DFT results

Al2Zn4La3 (space group C2/m, monoclinic) by DFT (r2SCAN) => per-atom electron population of the occupied La(5d) states 2.5, DOS-weighted average of E − E_F over occupied La 5d states -1.83 eV, per-atom electron population of the occupied La(4f) states 0.2, DOS-weighted average of E − E_F over occupied La 4f states -1.17 eV, per-atom electron population of the occupied Zn(3d) states 9.9, DOS-weighted average of E − E_F over occupied Zn 3d states -7.20 eV
NiCu2Se4 (space group P-1, triclinic) by DFT (r2SCAN) => per-atom electron population of the occupied Cu(3d) states 9.6, DOS-weighted average of E − E_F over occupied Cu 3d states -3.01 eV, per-atom electron population of the occupied Ni(3d) states 8.6, DOS-weighted average of E − E_F over occupied Ni 3d states -2.56 eV, per-atom electron population of the occupied Se(4p) states 4.5, DOS-weighted average of E − E_F over occupied Se 4p states -3.72 eV
Sc6P3SeS2 (space group C2/m, monoclinic) by DFT (r2SCAN) => per-atom electron population of the occupied Sc(3d) states 1.9, DOS-weighted average of E − E_F over occupied Sc 3d states -3.46 eV, per-atom electron population of the occupied P(3p) states 4.1, DOS-weighted average of E − E_F over occupied P 3p states -3.57 eV, per-atom electron population of the occupied Se(4p) states 4.8, DOS-weighted average of E − E_F over occupied Se 4p states -4.81 eV
GaIn4 (space group P4/nbm, tetragonal) by DFT (r2SCAN) => per-atom electron population of the occupied Ga(4p) states 2.2, DOS-weighted average of E − E_F over occupied Ga 4p states -3.46 eV